Simulation summary

formula & symmetry & case & functional & remark & result \\
\hline
KH8N3 & C2221 & - & DFT-HSE06 & - & calculated largest E_g near the Fermi energy 3.614 eV; calculated highest occupied to lowest unoccupied eigenvalue gap 3.614 eV \\
LiGaSeS & I212121 & - & AM05 & doubtful: it includes the strain energy of another functional's geometry & excess enthalpy over a mechanical mixture of I-42d LiGaS2 and I-42d LiGaSe2 4.468 meV atom⁻¹ \\
Al4Cu2Ti3 (001) & C2/m & 20.3 Å film & BEEF-vdW & - & calculated VBM–CBM gap 0.0 eV \\
SnS2 & I-42d & Sb_Sn defect, 1 in 10 & DFT-PBEsol & - & ΔE_sub 1.5 eV \\
Rh3LaMg9 & P-1 & - & DFT-r2SCAN & - & D(E) averaged from about 0.4 eV below to about 0.4 eV above E_F 0.615 states/eV per atom \\
Sr4HgSn2 & R-3m & Sb substituting for Sn, 1 in 8 & DFT-r2SCAN & - & length of lattice vector a 5.665 Å; c 27.76 Å; average bond length at the dopant site (8 nearest neighbors) 3.481 Å; relative change in volume per atom -0.711 % \\
CaTi2O4 & Cmcm & Ga substituting for Ti, 1 in 12 & r²SCAN+SOC & - & ΔE_sub 3.2 eV \\
BiIn2GaS6 & P21/m & (010) surface, 7.6 Å film & HISS+SOC & - & EA 4.4 eV \\